* c-In2O3, C_O defect, q = -1, S = 1/2, n_def = 1 × 10²⁰ cm⁻³, no scattering by free electrons or holes: r2SCAN + T-matrix and Boltzmann transport (remark: this method missed its lab check on dopants that give free carriers; the defect's scattering is probably a little low; leaves out scattering by the defect's spin or reorientation; the change in the bonds probably reaches beyond the atoms calculated) reduction of the lattice thermal conductivity at 300 K 10 %, added thermal resistivity at 300 K 8.5 m K/kW
* 4H-SiC (P6_3mc), Co_Si defect, 4H, hexagonal silicon site, +1 charge state, defect density 1e20 cm⁻³, electron-phonon scattering neglected, isotropic average: PBEsol (partly with r2SCAN force constants) + T-matrix and Boltzmann transport (remark: the same calculation in r2SCAN missed its lab check on dopants that give free carriers; the defect's scattering is probably a little low; from a small supercell, whose images affect the defect strongly) reduction of the lattice thermal conductivity at 300 K 48 %, added thermal resistivity at 300 K 2.2 m K/kW
* beta-Si3N4, Ti_Si defect, charge state 0, defect concentration 1×10²⁰ cm⁻³, orientational average: HSE06 (partly with r2SCAN force constants) + T-matrix and Boltzmann transport (remark: the same calculation in r2SCAN missed its lab check; this method makes the pure crystal's conductivity far too high; a defect's relative effect may be much too large) reduction of the lattice thermal conductivity at 300 K 47 %
* diamond cubic Si (Fd-3m), Nb on Si's site, charge +1, Nb relaxed off the site, no free-carrier scattering, 1e20 defects/cm³: r2SCAN + T-matrix and Boltzmann transport (remark: this method missed its lab check on dopants that give free carriers) reduction of the lattice thermal conductivity at 300 K 61 %, added thermal resistivity at 300 K 9.4 m K/kW
* wurtzite AlN, Au_Al defect, q = +1, S = 3/2, n_def = 1×10²⁰ cm⁻³, without phonon–carrier scattering, orientational average: r2SCAN + T-matrix and Boltzmann transport (remark: this method missed its lab check on dopants that give free carriers; the defect's scattering is probably a little low; leaves out scattering by the defect's spin or reorientation) reduction of the lattice thermal conductivity at 300 K 67 %, added thermal resistivity at 300 K 5.8 m K/kW
* β-Ga2O3 (C2/m), vacancy on O's site, fourfold O site, charge +2, no free-carrier scattering, 1e20 defects/cm³, averaged over directions: r2SCAN + T-matrix and Boltzmann transport (remark: this method missed its lab check on dopants that give free carriers; the defect's scattering is probably a little low; probably a little high, from the phonon mesh; a lower structure may have been missed; this charge state may not be the stable one) reduction of the lattice thermal conductivity at 300 K 19 %, added thermal resistivity at 300 K 12 m K/kW
* periclase (MgO), Ge_Mg defect, net charge +2 per defect, number density 1 x 10^20/cm^3, scattering by free charge carriers excluded: PBEsol (partly with r2SCAN force constants) + T-matrix and Boltzmann transport (remark: the same calculation in r2SCAN missed its lab check on dopants that give free carriers; the defect's scattering is probably a little low) reduction of the lattice thermal conductivity at 300 K 22 %, added thermal resistivity at 300 K 5.3 m K/kW
* zinc-blende GaAs (F-43m), Cu_Ga defect, net charge -2 per defect, number density 1 x 10^20/cm^3, scattering by free charge carriers excluded: PBEsol (partly with r2SCAN force constants) + T-matrix and Boltzmann transport (remark: the same calculation in r2SCAN missed its lab check on dopants that give free carriers; the defect's scattering is probably a little low; the change in the bonds probably reaches beyond the atoms calculated) reduction of the lattice thermal conductivity at 300 K 16 %, added thermal resistivity at 300 K 5.3 m K/kW
* diamond-cubic Ge, O_Ge defect, off-site O (O_i-vacancy-like), q = -1, spin moment 1 μB per defect, n_def = 1×10²⁰ cm⁻³, carrier scattering not included: PBEsol (partly with r2SCAN force constants) + T-matrix and Boltzmann transport (remark: the same calculation in r2SCAN missed its lab check on dopants that give free carriers; leaves out scattering by the defect's spin or reorientation; from a small supercell, whose images affect the defect strongly; the host's gap nearly or wholly closes in this functional; rough, as an atom is too loosely held to be harmonic; the force constants are rough; sensitive to a small gap between the defect's levels) reduction of the lattice thermal conductivity at 300 K 65 %, added thermal resistivity at 300 K 37 m K/kW
* zinc-blende AlAs, Sb_Al defect, net charge +2 per defect, number density 1 x 10^20/cm^3, scattering by free charge carriers excluded: r2SCAN + T-matrix and Boltzmann transport (remark: this method missed its lab check on dopants that give free carriers; the defect's scattering is probably a little low) reduction of the lattice thermal conductivity at 300 K 65 %, added thermal resistivity at 300 K 18 m K/kW
* cubic B1 N1 (F-43m), boron vacancies, net charge -3 per defect, number density 1 x 10^20/cm^3, scattering by free charge carriers excluded: PBEsol (partly with r2SCAN force constants) + T-matrix and Boltzmann transport (remark: the same calculation in r2SCAN missed its lab check on dopants that give free carriers; the defect's scattering is probably a little low; a lower structure may have been missed; this charge state may not be the stable one) reduction of the lattice thermal conductivity at 300 K 47 %, added thermal resistivity at 300 K 1.0 m K/kW
* α-Al2O3 (R-3c), Pd_Al defect, charge state +1, free-carrier scattering neglected, defect concentration 1 × 10²⁰ cm⁻³, directionally averaged: PBEsol (partly with r2SCAN force constants) + T-matrix and Boltzmann transport (remark: the same calculation in r2SCAN missed its lab check on dopants that give free carriers; the defect's scattering is probably a little low) reduction of the lattice thermal conductivity at 300 K 21 %, added thermal resistivity at 300 K 7.1 m K/kW
* zinc-blende Ge0.5Si0.5 (F-43m), W_i defect, ordered model, charge q = 0, n_def = 1×10²⁰ cm⁻³: r2SCAN + T-matrix and Boltzmann transport (remark: this method missed its lab check; the real, disordered material conducts heat much less well) reduction of the lattice thermal conductivity at 300 K 74 %, added thermal resistivity at 300 K 23 m K/kW
* diamond (C), F_C defect, charge 0, 1 unpaired e⁻, defect conc. 1E20/cm³: r2SCAN + T-matrix and Boltzmann transport (remark: this method missed its lab check; leaves out scattering by the defect's spin or reorientation) reduction of the lattice thermal conductivity at 300 K 72 %, added thermal resistivity at 300 K 1.1 m K/kW
* zinc-blende AlP (F-43m), Sn on Al's site, charge +1, no free-carrier scattering, 1e20 defects/cm³: PBEsol (partly with r2SCAN force constants) + T-matrix and Boltzmann transport (remark: the same calculation in r2SCAN missed its lab check on dopants that give free carriers; the defect's scattering is probably a little low) reduction of the lattice thermal conductivity at 300 K 53 %, added thermal resistivity at 300 K 13 m K/kW
* c-BP, W_B defect, charge state +1, 2 unpaired electrons, free-carrier scattering neglected, defect concentration 1 × 10²⁰ cm⁻³: PBEsol (partly with r2SCAN force constants) + T-matrix and Boltzmann transport (remark: the same calculation in r2SCAN missed its lab check on dopants that give free carriers; leaves out scattering by the defect's spin or reorientation; from a small supercell, whose images affect the defect strongly) reduction of the lattice thermal conductivity at 300 K 79 %, added thermal resistivity at 300 K 7.4 m K/kW